Computed values

r2SCAN+rVV10 gives the (023) surface of Y4CdS2 [Cmcm] a work function φ of 3.12 eV.
r2SCAN+rVV10 gives a (100) slab of CsGaP [C2/m, no. 12] a work function φ of 1.78 eV.